HSE06 run on triclinic Ba2Ga2NbO10Ta (P-1) (remark: doubtful: it includes the strain energy of another functional's geometry) finished: energy of mixing ΔE_mix (reference states: BaGaTaO5 and BaGaNbO5, both in space group C2/c) = 1.991 meV atom⁻¹